Simulation summary

HfPt2Cu in P4/mmm, No. 123 was studied in r2SCAN, where its Im ε_inter at ħω = 0.5 eV equals 2.1, its Im ε_inter at ħω = 0.75 eV equals 6.4, its Im ε_inter at ħω = 1 eV equals 8.0, its Im ε_inter at ħω = 1.25 eV equals 12, its Im ε_inter at ħω = 1.5 eV equals 16 and its Im ε_inter at ħω = 2 eV equals 21. Ca3ZnAl3Ge2 in P-62m was studied in r2SCAN, where its ω_p equals 3.16 eV, its root-mean-square Fermi velocity equals 4.98 ×10⁵ m/s, its electrical resistivity times electron MFP equals 26.6 ×10⁻¹⁶ Ω m², its minimum unscreened plasma frequency equals 2.97 eV, its plasma frequency along the direction where it is highest equals 3.25 eV and its ρλ product along the best axis equals 25.9 ×10⁻¹⁶ Ω m². Na2NiSeS in Cmc21, No. 36 was studied in r2SCAN, where its zz component of the S electric-field-gradient tensor in its principal axis system equals -6.20 ×10²¹ V/m², its EFG asymmetry parameter η at the S site equals 0.34, its S NQCC (absolute value) equals 10.4 MHz and its highest zero-field quadrupole resonance frequency of the S nuclei equals 5.30 MHz. Tl2CrPu3O12 in C2/m, No. 12 was studied in r2SCAN+U, where its saturation magnetic polarisation J_s equals 0.33 T. Within r2SCAN+U, Na2CoH2F8 in C2/m is found to have an electron effective mass m_n* (density of states) of 18 m_0, a conduction band effective density of states N_c at room temperature of 2e+21 cm⁻³, a CB1–CB2 separation within the CBM spin channel of 0.70 eV, an absolute energy difference between the majority- and minority-spin conduction band edges of 0.54 eV, a hole effective mass m_h* of 12 m_0 and a m_dh* of 9.3 m_0. Within r2SCAN, CuAg4 in I4/mmm, No. 139 is found to have a g(E_F) of 0.26 per eV per atom. Within r2SCAN, YSc2ZrO in P4/mmm, No. 123 is found to have an elastic tensor component C11 of 107 GPa, an elastic tensor component C12 of 68.3 GPa, an elastic tensor component C13 of 54.1 GPa, an elastic tensor component C33 of 132 GPa, an elastic tensor component C44 of 62.9 GPa and an elastic tensor component C66 of 65.2 GPa. Within r2SCAN, Ba2IrO6 in Fm-3m is found to have a mean atomic volume of 15.2 Å^3/atom. Within r2SCAN+U, LaYMo2O8 in I-4, No. 82 is found to have a number of electrons in occupied 5d states per La atom of 1.1, a centre of gravity of the occupied La 5d states with respect to the top of the valence band of -5.13 eV, a number of electrons in occupied 4f states per La atom of 0.2, a centre of gravity of the occupied La 4f states with respect to the top of the valence band of -4.07 eV, a number of electrons in occupied 4d states per Y atom of 1.1 and a centre of gravity of the occupied Y 4d states with respect to the top of the valence band of -5.11 eV. Within r2SCAN, LiAc2NpS6 in P21/c is found to have a number of electrons in occupied 3p states per S atom of 4.6 and a centre of gravity of the occupied S 3p states with respect to the top of the valence band of -1.91 eV. Within r2SCAN+rVV10, C13H22N2O in P-1 is found to have an elastic tensor component C44 of 5.9 GPa, an elastic tensor component C55 of 6.4 GPa, an elastic tensor component C66 of 5.0 GPa, an elastic tensor component C14 of 0.8 GPa, an elastic tensor component C15 of 1.4 GPa and an elastic tensor component C16 of 1.8 GPa. Within r2SCAN, Cs2Pa(BO3)2 in R-3m, No. 166 is found to have an in-plane (ab) electron effective mass of 2.0 m_0 and an electron effective mass along c of 2.9 m_0.